First-principles data

At the HSE06//r²SCAN+rVV10 level, the removal of one surface atom as SiF2(g) on initially unpassivated, dimerized silicon (100) in the buckled p(2×2) structure, after adsorbing 3.4 fluorine atoms per nm² (cell area 1.18 nm²) (remark: not checked against measurements; an upper bound) shows a lowest removal energy found among the sites, with any ligands supplied by the surface of 4.66 eV. According to r²SCAN+rVV10, perovskite LaAlO3 ((001) film at +1% biaxial strain, space group Imma, pseudocubic axes a ≤ b) (remark: this method missed its lab check; r2SCAN+rVV10 missed a lab check of how strain shifts anatase's soft mode) has a soft-mode frequency along the a axis of 163 cm⁻¹, a soft-mode wavenumber along b of 163 cm⁻¹, a polar soft-mode frequency ω_SM along c of 176 cm⁻¹, a ratio of the soft-mode dielectric strength to the ionic permittivity along a of 0.44, a Δε_soft/ε_ion along b of 0.44 and a soft-mode fraction of the ionic dielectric constant along c of 0.79. At the rev-vdW-DF2//r²SCAN+rVV10 level, MoF6 adsorbed on 4H-SiC(0001), with one H on each top Si atom (coverage 1.02 per nm², intact) (remark: not checked against measurements; the gap nearly closes, so it's sensitive to the cell and method) shows an adsorption energy (negative if bound) of -0.20 eV. At the r²SCAN on r²SCAN+rVV10 geometries level, intact adsorbed SiMe3(NEt2) on dried amorphous SiO2, with strained, exposed Si and 1.4 free OH per nm² (coverage 0.69 per nm²) (remark: one small patch, and a learned potential made the glass; the surface is metastable, as it has a lower form) shows a ΔE_vac (adsorbate-covered minus adsorbate-free surface) of -1.24 eV. At the DD-RSH-CAM level, H on C's site in B4C (space group Cm) (on the 2a site with 4 B neighbours at a mean 1.56 Å) (remark: this method missed its lab check) shows a highest thermodynamically stable charge state of 1 e and a lower end of the stable charge-state range of -1 e. According to RPBE//rev-vdW-DF2, the (102) surface of NiSi (space group Pnma) (outer planes as cut: Ni/Si/Ni/Ni at depths of 0.0/0.1/0.6/1.3 Å, axes: 5.2 × 3.4 × 5.6 Å) (remark: not checked against measurements) has a work function Φ of 4.26 eV. Experiment gives NiSi (Pnma) a work function of 4.7 eV. At the ωB97M-V//r²SCAN+rVV10 level, Ga(NMe2)3 adsorbed on bare β-Ga2O3(010) (undissociated, 0.73 molecules/nm²) (remark: not checked against measurements; counts from the monomer, though the vapour can be largely dimers; the surface is metastable, as it has a lower form; at best metastable, as a reacted form is lower in r2SCAN+rVV10) shows an adsorption energy (negative if bound) of -5.15 eV. According to PBEsol on r²SCAN geometries, Mo vacancy migration in MoC (space group P-6m2) (native-atom diffusion, not impurity diffusion) (remark: not checked against measurements; activation energies built on it missed their lab check) has a barrier to long-range 3D migration of 3.25 eV. At the optB88-vdW//r²SCAN+rVV10 level, an inhibitor layer of dichlorodimethylsilane (bound by SiMe2Cl2 → SiC2H6* + 2 Cl*) on pristine W(110) (supercell area of 1.48 nm²) (remark: r2SCAN+rVV10 missed its lab check on layers' densities and losses; its electronic state is in doubt) shows a ΔE per molecule added, θ = 0 → 0.7 nm⁻² of -3.00 eV, a ΔE per molecule added, θ = 0.7 → 1.3 nm⁻² of -3.12 eV, a ΔE per molecule added, θ = 1.3 → 2 nm⁻² of -2.81 eV and a ΔE per molecule added, θ = 2 → 2.7 nm⁻² of -0.21 eV. According to transition-state theory on ωB97M(2)//PBE0-D3(BJ) with Lindemann falloff, the gas-phase reaction cyclo[C(CH2CH3)(SiI3)CHCHCHCH] → cyclo[C(CHCH3)CHCHCHCH] + SiHI3 (remark: the same calculation in ωB97M-V missed its lab check on main-group rates) has a log10(k_uni/s⁻¹) at 300 °C, 100 Pa N2 buffer gas of -14.0. At the HSE06 on r²SCAN geometries level, an O atom (bonded to 3 In; to 4 In without the defect; 1.65 Å from the defect) at interstitial H (charge -1; as a hydroxyl; nearest metals In at 2.3 Å, In at 2.6 Å, In at 2.7 Å, In at 2.8 Å and In at 3.0 Å) in amorphous In2O3 (a-In2O3) (remark: such values missed their lab check; a learned potential made the glass; it may ionize in a larger cell; metals trap two of the electrons, and in HSE06 such forms are almost never as stable as charge +1; includes a lasting rearrangement of the glass) shows a ¹⁷O quadrupolar coupling constant C_Q of 2.45 MHz. At the RPBE on r²SCAN+rVV10 geometries level, a polar Pca2_1 Hf0.5Zr0.5O2(001) slab between the (110) faces of two molybdenum electrodes shorted together (8 cation layers thick, ordered alloy, bcc Mo strained to match the film, abrupt interfaces, single domain, polarization relative to cubic fluorite, 1/6 extra O per outermost cation at the top interface, P pointing away from that interface) (remark: not checked against measurements) shows a Δ(E_CBM − E_F) at the top interface relative to the stoichiometric termination of -0.16 eV. According to r²SCAN+rVV10, an N atom (in C6H19N3Si; bonded to H, 2 C and Si) of reacted SiH(NMe2)3 (rearranged) on O-covered Ir(111) (0.25 ML, fcc sites, 2×2) (areal coverage of 0.98 per square nanometer) (remark: other products may be lower) has a nitrogen–hydrogen bond length of 1.08 angstrom, a d_min(N–C) of 1.48 angstrom, a largest bond length d(N–C) of 1.49 angstrom, a nitrogen–silicon bond length of 1.87 angstrom and a z coordinate relative to the highest non-hydrogen atom of the slab without adsorbate of 1.8 angstrom. According to a mean-field microkinetic model on RPBE//rev-vdW-DF2 (worse than guessing on published processes), thermal ALD of CuAl2 on Al-terminated θ-CuAl2(001) from [CuCl]3, then Al(CH3)3 (doses: 10 Pa for 2 s then 100 Pa for 10 s, with 5 s purges) (remark: this model missed its lab check; growth from the precursor alone may be false; saturation is unsure, as dense layers rebuild the surface; growth, off the film's composition, with solid C favoured; the co-reactant alone keeps depositing its own metal) has a net Al loading per cycle at T = 400 °C of 0.57 atoms/nm² and a net Cu loading per cycle at T = 400 °C of 5.0 atoms/nm². At the RPBE on rescaled PBEsol geometries level, the (4 4 -1) surface plane of NiAl (space group Pm-3m) (unreconstructed vicinal with (110) terraces, next-to-lowest-energy edge termination in PBEsol with chemical potentials halfway between their limits, least coordinated site 7-coordinate Ni, 0.5 Al missing per repeat compared with bulk and terraces) (remark: not checked against measurements) shows a work function Φ of 4.54 eV. At the transition-state theory on optB88-vdW//r²SCAN+rVV10 level, the reaction O-H* + HfCp(NMe2)3 → O-Hf(C5H5)(NMe2)2* + HNMe2 (HfCp(NMe2)3 = (cyclopentadienyl)tris(dimethylamido)hafnium) at a full inhibitor layer of iodoethane (bound by EtI → C2H5* + I*; 1.7 per nm²) on amorphous HfO2 with 6.7 OH per nm² (1.19 nm² cell, gas at 10 Pa) (remark: not checked against measurements; a spectator ligand has slipped on or left its metal; from a constrained structure, not a true saddle; one patch of a glass that a learned potential made; with estimated vibrations) shows a log10(k_rev/s⁻¹) at 250 °C of 6.7. At the PBEsol ΔSCF on r²SCAN+rVV10 geometries level, an F atom (bonded to 3 Mo of the surface) of reacted HF (split into F (on Mo) and H (on Mo)) on Mo(110), with half a layer of O in threefold hollows (2×1) (coverage 0.89 per nm²) (remark: not checked against measurements; other products may be lower) shows a F 1s core-electron binding energy shift (ΔCEBE) relative to F bound to H in an isolated HF molecule once the adsorbate-free substrate's work function is added of -4.33 eV. At the r²SCAN-D4//PBE0-D3(BJ) level, the gas-phase reaction SiH3(OSiH3) → SiH2 + SiH3(OH) (remark: not checked against measurements; the saddle lies below the separated products) shows an enthalpy of activation, ΔH‡, at T = 298 K for one step of 322.6 kJ/mol. According to RPBE//rev-vdW-DF2, cyclo[CCHCH(O)CHCHCH]* → CHCCHCHCHCHO* on Ru(0001) (remark: not checked against measurements) has a Δ_rE for separately adsorbed species of -0.61 eV. At the scalar-relativistic MP2 level, an isolated pair of neutral H and B atoms (lowest electronic state found, spin-unrestricted) (remark: unlike r2SCAN's) shows a N_α − N_β at R = 0.2 Å of 0.00. At the PBEsol on HSE06 geometries level, a Si dangling bond (backed by three Si, a centre of the Pb family) (charge -1; 1.8 Å into the Si from the interface; nearest its centre are Si at 0.0 Å, Si at 2.3 Å and Si at 2.3 Å) in a stack of SiO2 on Si(110) (model 2) (remark: atoms' shifts narrowly missed their lab check; one small model of the interface) shows a defect-induced initial-state Si 2p core-level shift for one atom 0.0 Å from the defect center of -0.98 eV, an initial-state contribution to the defect-induced Si 2p binding-energy shift ΔE_B, averaged over 2 atoms at a distance of 2.3 Å from the defect center of -0.49 eV, a defect-induced initial-state Si 2p core-level shift for one atom 2.4 Å from the defect center of -0.43 eV, a defect-induced initial-state Si 2p core-level shift for one atom 3.2 Å from the defect center of -0.43 eV, a defect-induced initial-state O 1s core-level shift for one atom 3.3 Å from the defect center of -0.50 eV and a defect-induced initial-state O 1s core-level shift for one atom 3.4 Å from the defect center of -0.34 eV. According to r²SCAN with HSE06 band edges, a Si-on-Ga substitution in GaP (at the chemical-potential limit giving the lowest formation energy, Δμ(Si) = -0.25 eV, Δμ(Ga) = -0.94 eV (elemental references)) (remark: not checked against measurements) has a formation energy (charge +1, Fermi level at VBM) of -0.82 eV, a formation energy (charge -1, Fermi level at VBM) of 3.67 eV and a defect formation energy at mid-gap of 0.31 eV. At the r²SCAN+rVV10 with PBEsol's Born charges and ε∞ level, perovskite YAlO3 (stress-free, space group Pnma, pseudocubic axes a ≤ b ≤ c, single domain at 0 K and fixed strain) (remark: not checked against measurements) shows a large-signal ε_r (E ∥ c, ±1 MV/cm) of 16.8, an induced polarization along c at 1 MV/cm of 1.40 μC cm⁻² and an energy storage density at 1 MV/cm along c of 0.70 J/cm³. At the HSE06 on r²SCAN geometries level, an O atom (bonded to 2 In and 2 Zn; 2.99 Å from the defect) at interstitial H (charge -1; as H on metal; nearest metals In at 1.8 Å, Ga at 2.0 Å, Ga at 2.6 Å, Zn at 2.8 Å and In at 3.4 Å) in amorphous phase of In-Ga-Zn-O with 5:1:3 cation stoichiometry (remark: such values missed their lab check; a learned potential made the glass; usually not the lowest form at this charge) shows a ¹⁷O quadrupolar coupling constant C_Q of -2.69 MHz. At the BEEF-vdW on rescaled rev-vdW-DF2 geometries level, Ga-substituted tetragonal MoSi2(110) (one Mo site, 2.3 Å below the Mo/Si-terminated surface) (remark: the same calculation in rev-vdW-DF2 missed its lab check on pure metals) shows a formation energy of substitutional Ga at the Mo site relative to GaH3(g) − 3/2 H2(g) and Mo(s) of 2.34 eV and an energy change on moving the impurity to this site from an equivalent site 4.6 Å below the surface of -0.55 eV. At the r²SCAN-D4//ωB97X-D3(BJ) level, the gas-phase dissociative ionization e⁻ + Si(NMe2)2(OMe) → Si(NMe2)2 + OCH3⁺ (rearranged) + 2 e⁻ (remark: not checked against measurements) shows a thermochemical threshold E_th(0 K) of 10.39 eV. According to ωB97M-V//r²SCAN+rVV10, the reaction C4H9S* + H2 → BuSH + H* at a full inhibitor layer of butanethiol (bound by BuSH + OH* → C4H9S* + H2O; 5.6 per nm²) on OH-covered Cu2O(100) (5.6 bridging OH per nm²), a model for native Cu oxide (supercell area of 1.43 nm²) (remark: r2SCAN+rVV10 missed its lab check on layers' densities and losses; a higher saddle may lie on the way) has an E_TS relative to the separated reactants of 2.12 eV and a max ΔE‡ from a minimum on the path of 1.61 eV. At the r²SCAN+rVV10 level, zb-GaN with 4.17% of the cation sites and 4.17% of the N sites left vacant for charge compensation (Ga46N46 periodic cell, no epitaxial constraint, relaxed lattice) shows an average AIM (Bader) charge of Ga of 1.64 e and an average AIM (Bader) charge of N of -1.64 e. According to r²SCAN + dilute-defect thermodynamics, Al2Ti (space group Cmmm) (0.2 at.% excess Al, with the a axis shorter than b) (remark: this method missed its lab check on diffusion in compounds; a lower path may exist; uses lower magnetic states in which it wasn't relaxed) has an effective activation energy for divacancy-mediated diffusion along the b axis at 300 °C (formation + migration) of 4.25 eV and a sum of effective formation and migration energies for Ti interstitial diffusion along b at 300 °C of 7.36 eV. At the PBE0-D3(BJ)//ωB97X-D3(BJ) level, the gas-phase dissociation InMe2(SMe) → InMe(SMe) + CH3 (remark: not checked against measurements) shows an energy required to break the bond at T = 0 K of 2.56 eV. At the CCSD(T)//ωB97X-D3(BJ) level, the gas-phase DEA reaction CrO2Cl2 + e⁻ → CrO2Cl⁻ + Cl (remark: not checked against measurements; some of this molecule's thresholds have a large triples correction) shows a thermochemical threshold E_th(0 K) of -0.02 eV. According to r2SCAN, an O atom (bonded to 1 Ga and 3 Zn; 3.02 Å from the defect) at an O vacancy holding one H (charge -1; as H on metal; the missing O was bonded to 1 Ga and 2 Zn; nearest metals Ga at 1.7 Å, Zn at 1.9 Å, Zn at 2.1 Å, Ga at 3.2 Å and Ga at 3.6 Å) in amorphous InGaZnO4 (a-InGaZnO4) (remark: not checked against measurements; a learned potential made the glass; it may ionize in a larger cell; metals trap two of the electrons, and in HSE06 such forms are almost never as stable as charge +1; without the cell's charged background, about 0.2 eV higher per unit of positive charge; with the core hole its sign may differ) has an initial-state ΔBE(O 1s) vs. the O mean in the defect-free film of 0.24 eV and a defect-induced initial-state shift in the O 1s binding energy of the same atom of -0.10 eV.